Simulation summary

* rhombohedral Ni3AuSn6(11-20) slab (space group R-3m), film 6.4 angstroms in thickness: v2-sregTM density of states within about 0.2 eV of the Fermi level 0.598 states/eV per atom
* cubic Cu3Si(111) slab (space group Pm-3m), film 10.4 angstroms in thickness: DFT (r2SCAN) (remark: doubtful) density of states within about 0.2 eV of the Fermi level 0.352 states/eV per atom
* monoclinic Sr2Pt2In(010) slab (space group C2/c), film 8.9 angstroms in thickness: GAM density of states within about 0.2 eV of the Fermi level 0.525 states/eV per atom
* ScAuAgGa (space group F-43m), (110) surface, 9.2 Å film: DFT (PBEsol) density of states within about 0.2 eV of the Fermi level 0.532 states/eV per atom
* tetragonal WMo2Co2 (space group I4mm): mBEEF density of states within about 0.2 eV of the Fermi level 0.428 states/eV per atom, spin polarisation near the Fermi level -37.49 %, largest spin moment on one atom 1.150 μB
* hexagonal Sc3PtGa5(10-10) slab (space group P-62m), film 17.2 angstroms in thickness: DFT (PBEsol) density of states within about 0.2 eV of the Fermi level 0.445 states/eV per atom
* rhombohedral InAlTe3 (space group R3m), two-dimensional (2D) nanosheet, 1 ML: HSE12 density of states within about 0.2 eV of the Fermi level 0.104 states/eV per atom
* Heusler TiFe2Ga(110) slab, film 6.1 angstroms in thickness: DFT-LDA density of states within about 0.2 eV of the Fermi level 1.094 states/eV per atom, largest spin moment on one atom 1.136 μB
* AuAl8 (space group I4/mmm): DFT (r2SCAN) density of states within about 0.2 eV of the Fermi level 0.308 states/eV per atom
* Sr2Pd2Bi3, (100) slab, thickness ≈ 11 Å, indices referred to the ordered cell: DFT (r2SCAN) density of states within about 0.2 eV of the Fermi level 0.281 states/eV per atom
* MgScRhPd (space group F-43m), (110) surface, 8.9 Å film: vdW-DF3-opt1 (remark: doubtful) density of states within about 0.2 eV of the Fermi level 0.492 states/eV per atom
* CaHg, (110) slab, approx. thickness 10 Å, Zn instead of the outermost Hg: WC density of states within about 0.2 eV of the Fermi level 0.797 states/eV per atom